According to r²SCAN, tetragonal intermetallic Ba₂Ag₃InGa₄ in P4̄m2 has a Vzz(Ba) of 3.42 ×10²¹ V/m², an EFG asymmetry parameter η at the Ba site of 0.46, a magnitude of e²qQ/h at the Ba site of 19.5 MHz, a frequency of the uppermost Ba NQR line of 10.1 MHz, a Vzz(In) of -5.26 ×10²¹ V/m² and an EFG asymmetry parameter η at the In site of 0.00.
At the r²SCAN level, cubic intermetallic ScHfCu₄ in F4̄3m shows a Vzz(Sc) of 0.00 ×10²¹ V/m², a Vzz(Hf) of 0.00 ×10²¹ V/m², a Vzz(Cu) of -2.40 ×10²¹ V/m², an EFG asymmetry parameter η at the Cu site of 0.00, a magnitude of e²qQ/h at the Cu site of 12.8 MHz and a frequency of the uppermost Cu NQR line of 6.39 MHz.
At the r²SCAN level, tetragonal intermetallic Ti₃Rh₄Au in P4/mmm shows a Vzz(Rh) of 4.24 ×10²¹ V/m² and an EFG asymmetry parameter η at the Rh site of 0.36.
According to r²SCAN, orthorhombic intermetallic Sc₂Ag₃Ga₂ in Cmmm has a Vzz(Sc) of -1.67 ×10²¹ V/m², an EFG asymmetry parameter η at the Sc site of 0.71, a magnitude of e²qQ/h at the Sc site of 8.89 MHz, a frequency of the uppermost Sc NQR line of 1.80 MHz, a Vzz(Ga) of 3.47 ×10²¹ V/m² and an EFG asymmetry parameter η at the Ga site of 0.45.
According to r²SCAN, hexagonal intermetallic MnPt₃ in P6₃/mmc has a Vzz(Mn) of 0.14 ×10²¹ V/m², an EFG asymmetry parameter η at the Mn site of 0.00, a magnitude of e²qQ/h at the Mn site of 1.14 MHz and a frequency of the uppermost Mn NQR line of 0.341 MHz.
At the r²SCAN level, hexagonal intermetallic BaCo₂Ga₆Al₃ in P6/mmm shows a Vzz(Al) of -6.20 ×10²¹ V/m², an EFG asymmetry parameter η at the Al site of 0.30, a magnitude of e²qQ/h at the Al site of 22.0 MHz and a frequency of the uppermost Al NQR line of 6.49 MHz.
According to r²SCAN, tetragonal intermetallic CaAgSn₂ in I4/mmm has a Vzz(Ca) of 0.28 ×10²¹ V/m², an EFG asymmetry parameter η at the Ca site of 0.00, a magnitude of e²qQ/h at the Ca site of 0.274 MHz, a frequency of the uppermost Ca NQR line of 0.059 MHz, a Vzz(Ag) of 1.29 ×10²¹ V/m² and an EFG asymmetry parameter η at the Ag site of 0.00.
At the r2SCAN+rVV10 level, orthorhombic thallium lanthanum magnesium telluride (TlLaMgTe₃) in Cmcm shows a Vzz(Tl) of -5.58 ×10²¹ V/m², an EFG asymmetry parameter η at the Tl site of 0.15, a Vzz(La) of 5.26 ×10²¹ V/m², an EFG asymmetry parameter η at the La site of 0.26, a magnitude of e²qQ/h at the La site of 26.2 MHz and a frequency of the uppermost La NQR line of 5.58 MHz.
At the r²SCAN level, rhombohedral CsPbF₃ shows a Vzz(F) of 4.86 ×10²¹ V/m² and an EFG asymmetry parameter η at the F site of 0.07.
According to r²SCAN, tetragonal intermetallic BaMn₂Sn₂ in I4/mmm has a Vzz(Ba) of 1.06 ×10²¹ V/m², an EFG asymmetry parameter η at the Ba site of 0.00, a magnitude of e²qQ/h at the Ba site of 6.03 MHz, a frequency of the uppermost Ba NQR line of 3.01 MHz, a Vzz(Mn) of 0.28 ×10²¹ V/m² and an EFG asymmetry parameter η at the Mn site of 0.00.
According to r²SCAN, tetragonal intermetallic Sr₂Au₃ZnSn₄ in P4̄m2 has a Vzz(Sr) of 2.67 ×10²¹ V/m², an EFG asymmetry parameter η at the Sr site of 0.16, a magnitude of e²qQ/h at the Sr site of 19.7 MHz, a frequency of the uppermost Sr NQR line of 3.27 MHz, a Vzz(Zn) of -3.28 ×10²¹ V/m² and an EFG asymmetry parameter η at the Zn site of 0.00.
At the r2SCAN+U level, monoclinic bismuth iron chromium oxide (BiFeCr₂O₈) in C2/m shows a Vzz(Cr) of -5.41 ×10²¹ V/m², an EFG asymmetry parameter η at the Cr site of 0.20, a magnitude of e²qQ/h at the Cr site of 19.6 MHz and a frequency of the uppermost Cr NQR line of 9.87 MHz.
At the r²SCAN level, monoclinic BiSbO₃ in C2/c shows a Vzz(Sb) of -43.3 ×10²¹ V/m², an EFG asymmetry parameter η at the Sb site of 0.44, a magnitude of e²qQ/h at the Sb site of 569 MHz and a frequency of the uppermost Sb NQR line of 165 MHz.
At the r²SCAN level, Y8SnGe5 in I-4 shows a Vzz(Sn) of 7.57 ×10²¹ V/m² and an EFG asymmetry parameter η at the Sn site of 0.00.
According to r2SCAN+rVV10, trigonal cesium thallium cerium bromide (CsTlCeBr₆) in P3̄1c has a Vzz(Cs) of 3.28 ×10²¹ V/m², an EFG asymmetry parameter η at the Cs site of 0.00, a magnitude of e²qQ/h at the Cs site of 0.272 MHz, a frequency of the uppermost Cs NQR line of 0.058 MHz, a Vzz(Tl) of 3.90 ×10²¹ V/m² and an EFG asymmetry parameter η at the Tl site of 0.00.
At the r²SCAN level, monoclinic Ag₂Zn(CO₃)₂ in C2/m shows a Vzz(C) of 2.84 ×10²¹ V/m² and an EFG asymmetry parameter η at the C site of 0.14.
According to r²SCAN, tetragonal yttrium manganese iridium germanide (Y₂MnIr₄Ge₃) in P4̄m2 has a Vzz(Y) of 2.33 ×10²¹ V/m², an EFG asymmetry parameter η at the Y site of 0.39, a Vzz(Mn) of 0.69 ×10²¹ V/m², an EFG asymmetry parameter η at the Mn site of 0.00, a magnitude of e²qQ/h at the Mn site of 5.53 MHz and a frequency of the uppermost Mn NQR line of 1.66 MHz.
At the r²SCAN level, monoclinic lithium barium phosphide (Li₃BaP₂) in C2/m shows a Vzz(Ba) of 4.20 ×10²¹ V/m², an EFG asymmetry parameter η at the Ba site of 0.80, a magnitude of e²qQ/h at the Ba site of 24.0 MHz and a frequency of the uppermost Ba NQR line of 13.2 MHz.
At the r2SCAN+U+rVV10 level, triclinic magnesium manganese indium bromide (MgMnIn₂Br₆) in P1̄ shows a Vzz(Mg) of 0.40 ×10²¹ V/m², an EFG asymmetry parameter η at the Mg site of 0.28, a magnitude of e²qQ/h at the Mg site of 1.93 MHz, a frequency of the uppermost Mg NQR line of 0.570 MHz, a Vzz(Mn) of 1.33 ×10²¹ V/m² and an EFG asymmetry parameter η at the Mn site of 0.29.
At the r2SCAN+rVV10 level, triclinic C₁₂H₁₆N₂OS in P1̄ shows a Vzz(O) of -15.3 ×10²¹ V/m², an EFG asymmetry parameter η at the O site of 0.04, a magnitude of e²qQ/h at the O site of 9.49 MHz, a frequency of the uppermost O NQR line of 2.84 MHz, a Vzz(S) of 20.2 ×10²¹ V/m² and an EFG asymmetry parameter η at the S site of 0.76.
At the r²SCAN level, tetragonal calcium iron ruthenium silicide (CaFeRuSi₂) in I4̄m2 shows a Vzz(Ru) of 0.52 ×10²¹ V/m², an EFG asymmetry parameter η at the Ru site of 0.00, a magnitude of e²qQ/h at the Ru site of 5.80 MHz, a frequency of the uppermost Ru NQR line of 1.74 MHz, a Vzz(Si) of 1.55 ×10²¹ V/m² and an EFG asymmetry parameter η at the Si site of 0.62.
At the r²SCAN level, tetragonal intermetallic La₂Pd₃AgAl₄ in P4̄m2 shows a Vzz(La) of 6.20 ×10²¹ V/m², an EFG asymmetry parameter η at the La site of 0.08, a magnitude of e²qQ/h at the La site of 30.9 MHz, a frequency of the uppermost La NQR line of 6.61 MHz, a Vzz(Ag) of 2.45 ×10²¹ V/m² and an EFG asymmetry parameter η at the Ag site of 0.00.
At the r²SCAN level, rhombohedral rubidium lead uranium oxide (Rb₂PbU₃O₁₂) in R3̄m shows a Vzz(Rb) of 0.50 ×10²¹ V/m², an EFG asymmetry parameter η at the Rb site of 0.00, a magnitude of e²qQ/h at the Rb site of 1.63 MHz, a frequency of the uppermost Rb NQR line of 0.815 MHz, a Vzz(Pb) of 2.34 ×10²¹ V/m² and an EFG asymmetry parameter η at the Pb site of 0.00.
According to r²SCAN, monoclinic intermetallic Sr₂RhCu₆Zn in C2/m has a Vzz(Zn) of -9.86 ×10²¹ V/m², an EFG asymmetry parameter η at the Zn site of 0.15, a magnitude of e²qQ/h at the Zn site of 29.1 MHz and a frequency of the uppermost Zn NQR line of 8.69 MHz.